First-principles data

When intermetallic CrIr<sub>3</sub> (Pm-3m) is calculated with PBEsol, the magnetic moment is 0.28 μB/atom. When Ag2ZnPbS4 (I-4) is calculated with PET-OMat-S (machine-learned potential), the lowest zone-center optical phonon frequency (negative if imaginary) is 33.83 cm^-1. When MgHN (Ama2) is calculated with HSE06, the calculated smallest direct gap is 3.973 eV. When intermetallic FeGaPb (F-43m) is calculated with r²SCAN-L (remark: not the ground state), the volume per atom is 20.5 A^3/atom.